DFT results

r2SCAN+SOC gives the silver mercury gallium sulfide AgHg2GaS4 in I-42m a hole effective mass m_h* harmonically averaged over directions of 0.367 m0.
MACE-MPA-0 (machine-learned potential) gives HfSi3CGe3 in Pmm2 a K_0 of 84 GPa.
evGW@r2SCAN predicts that BSF in P21/m has a calculated smallest direct gap of 6.149 eV.
r2SCAN+SOC predicts that the potassium fluoride KF2 in I4/mmm has a D(E) averaged from about 0.2 eV below to about 0.2 eV above E_F of 1.550 states/eV per atom and an average Fermi velocity of 0.738 10⁵ m/s.
AM05+U gives the Sc-Ir-Ga compound ScIr2Ga2 in I4/mmm a mean atomic volume of 17 Å3/atom.
DFT-PBEsol predicts that the Ta-Au compound TaAu5 in C2/m (at 12 GPa) has a D(E) averaged from about 0.2 eV below to about 0.2 eV above E_F of 0.433 states/eV per atom.
r2SCAN-L gives the Ru-Al compound RuAl2 in I4/mmm a mean atomic volume of 14 Å3/atom.
DFT (LDA) gives the Mg-Pt-In compound MgPt2In in I4/mmm an E_f of -0.7 eV atom⁻¹.
hybrid DFT (HSE06) gives InGa2BP3Sb in Amm2 a mean atomic volume of 21 Å3/atom.
HSE12+SOC predicts that the yttrium aluminum gallium nitride Y6AlGaN2 in Fm-3m has a calculated bandgap energy of 0.0 eV.
r2SCAN+rVV10 gives the Nb-Ni compound NbNi5 in F-43m (at 4 GPa) a mean atomic volume of 11 Å3/atom.
HISS+SOC gives 1T-niobium disulfide a D(E) averaged from about 0.4 eV below to about 0.4 eV above E_F of 0.432 states/eV per atom.